DFT results

PBEsol run on B2 RhAl (space group Pm3̄m, cubic) finished: D(E) averaged from about 0.2 eV below to about 0.2 eV above E_F = 0.276 states/eV per atom, average band velocity magnitude at E_F = 5.629 10⁵ m/s
LDA run on MgSnGe₂Sb₄ (space group Cm, monoclinic), uniaxial strain ∥ [010]: +1.5% finished: D(E) averaged from about 0.2 eV below to about 0.2 eV above E_F = 0.402 states/eV per atom, uniaxial stress (tension positive) = 1.545 GPa
PBE run on WSnO₄ (space group P4/mmm, tetragonal) finished: D(E) averaged from about 0.2 eV below to about 0.2 eV above E_F = 0.651 states/eV per atom, Voigt–Reuss–Hill shear modulus = 104.2 GPa, Hill-averaged Young's modulus = 269.5 GPa, ν_VRH = 0.293, longitudinal sound velocity v_l (polycrystalline) = 6.165 km s⁻¹, shear sound speed (polycrystalline) = 3.335 km s⁻¹
RPBE run on ordered Ta₀.₅Nb₀.₅C (space group Imm2, orthorhombic), at the lattice parameters of TaNbN₂ finished: D(E) averaged from about 0.2 eV below to about 0.2 eV above E_F = 0.773 states/eV per atom, average band velocity magnitude at E_F = 3.430 10⁵ m/s
PBE+SOC run on Hf₄ZrC₂N₃ (space group Imm2, orthorhombic), (001) in-plane biaxial strain of +1%, no out-of-plane cell relaxation finished: D(E) averaged from about 0.2 eV below to about 0.2 eV above E_F = 0.271 states/eV per atom
r²SCAN run on Ge₃C (space group P6̄m2, hexagonal) finished: D(E) averaged from about 0.2 eV below to about 0.2 eV above E_F = 0.177 states/eV per atom
PBEsol run on B2 HfRu finished: D(E) averaged from about 0.2 eV below to about 0.2 eV above E_F = 0.232 states/eV per atom, average band velocity magnitude at E_F = 7.083 10⁵ m/s, Voigt–Reuss–Hill shear modulus = 103.5 GPa, Hill-averaged Young's modulus = 267.3 GPa, C11 = 400.6 GPa, C12 = 119.2 GPa
BLYP run on RuIr2Co (space group C2/m), +1.6% biaxial strain in the (001) plane, other dimensions held finished: D(E) averaged from about 0.2 eV below to about 0.2 eV above E_F = 1.219 states/eV per atom, average band velocity magnitude at E_F = 4.083 10⁵ m/s, spin polarization near E_F = -9.24 %, maximum site-projected spin moment = 1.239 Bohr magnetons
revPBE run on ZrMoSe4, sheet, +2% uniaxial strain in its plane, at right angles to a shortest lattice vector finished: D(E) averaged from about 0.2 eV below to about 0.2 eV above E_F = 0.528 states/eV per atom
revPBE run on Ba2MnHgS4 (space group P4/mmm), +4.5% shear strain between [100] and [001] finished: D(E) averaged from about 0.2 eV below to about 0.2 eV above E_F = 0.230 states/eV per atom, spin polarization near E_F = -71.90 %, maximum site-projected spin moment = 3.907 Bohr magnetons
LDA run on RhCo (space group Pm-3m) (remark: not the ground state) finished: D(E) averaged from about 0.2 eV below to about 0.2 eV above E_F = 2.137 states/eV per atom, average band velocity magnitude at E_F = 2.626 10⁵ m/s, spin polarization near E_F = -26.70 %, maximum site-projected spin moment = 1.547 Bohr magnetons, relative energy vs. the Cmmm polymorph = -48.96 meV/atom
PBE run on HfVN2 (space group P4/mmm), on the lattice of HfNbN2 finished: D(E) averaged from about 0.2 eV below to about 0.2 eV above E_F = 0.716 states/eV per atom, average band velocity magnitude at E_F = 3.504 10⁵ m/s, spin polarization near E_F = 52.40 %, maximum site-projected spin moment = 1.397 Bohr magnetons